First-principles data

Within LAK on r2SCAN geometries, an O atom (bonded to 4 In; 2.75 Å from the defect) at interstitial H (charge -1; as H on metal; nearest metals In at 2.0 Å, In at 2.0 Å, In at 2.8 Å, In at 2.9 Å and In at 3.0 Å) in a-In–Ga–Zn–O with cation ratio In:Ga:Zn = 3:1:1 (remark: such values missed their lab check; a learned potential made the glass; usually not the lowest form at this charge; includes a lasting rearrangement of the glass) is found to have a ¹⁷O quadrupole coupling constant (C_Q) of 1.92 MHz.
wurtzite AlN co-doped with Mg (16.7% of cation sites) and Ta (8.33% of cation sites) ((0001) film, ε_xx = ε_yy = -2%, single SQS cell (Al36Mg8Ta4N48), lowest unconstrained switching pathway found, 48 f.u. switched) was studied in LDA (remark: not checked against measurements), where its energy barrier to polarisation reversal, ΔE_b equals 90.7 meV per formula unit.
The etch reaction AlF3(s) + 2 C2H6(g) → AlF(C2H5)2(g) + 2 HF(g) of AlF3 in its bulk form (R-3c) was studied in ωB97M-V//r2SCAN+rVV10 (remark: only r2SCAN+rVV10 has a lab check's verdict), where its overall reaction energy per atom removed equals 7.13 eV.
Within RPBE//rev-vdW-DF2, O2* → 2 O* on EtCp-precovered Ir(111) (1.2 EtCp/nm²) (1.61 nm² surface supercell) (remark: not checked against measurements) is found to have a surface reaction energy ΔE, each adsorbate in its own cell of -2.00 eV.
A surface Ru atom (bonded to 9 Ru, and to S of the adsorbate; 1.1 Å below the adsorbate-free surface's top heavy atom) beside intact adsorbed BuSH on Ru(0001) with a quarter monolayer of atomic oxygen adsorbed at hcp hollows in a (2×2) arrangement (adsorbate coverage of 0.99 per nm²) was studied in PBEsol ΔSCF on r2SCAN+rVV10 geometries (remark: its lab check passed, but had no case like this), where its Ru 3d5/2 binding energy (referenced to the Fermi level, calibrated to one measured line) equals 279.69 eV and its Ru 3d5/2 CLS relative to the substrate component equals -0.30 eV.
an isolated Al⁰–In⁰ atom pair (lowest-energy electronic solution found, head-on encounter, energy as E_CM) was studied in scalar-relativistic r2SCAN (remark: not checked against measurements), where its minimum approach distance at an energy of 1000 eV equals 0.532 Å and its minimum approach distance at an energy of 3000 eV equals 0.3599 Å.
The reaction O-[C5H13O2Si]* + MoO2Cl2 → O-MoOCl2(O[C5H13O2Si])* at a full inhibitor layer of trimethoxy(propyl)silane (bound by Si(nPr)(OMe)3 + H* → SiC5H13O2* + CH4O; 2.0 per nm²), less one molecule per cell, on amorphous TiO2 surface with an OH density of 4.1 nm⁻² (1.46 nm² slab cell, gas phase at 10 Pa) was studied in transition-state theory on rev-vdW-DF2//r2SCAN+rVV10 (remark: not checked against measurements; from a constrained structure, not a true saddle; one patch of a glass that a learned potential made; other bonds change too; the product can fall back, so it assumes a further step that takes 1 s; with estimated vibrations), where its lg(r_net / s⁻¹) per site, competing pathways excluded, T = 250 °C equals -7.8, its lg(r_net / s⁻¹) per site, competing pathways excluded, T = 400 °C equals -9.1 and its lg(r_net / s⁻¹) per site, competing pathways excluded, T = 550 °C equals -9.9.
nitrogen at the Σ5 [001](310) symmetrical tilt grain boundary in fcc copper (interstitial solute, areal density 4.95 nm⁻²) was studied in r²SCAN, where its minimum N–Cu separation equals 1.86 Å, its QTAIM (Bader) atomic charge of the N solute equals -1.26 e and its increase in normal expansion over the pure, solute-free grain boundary equals 0.37 Å.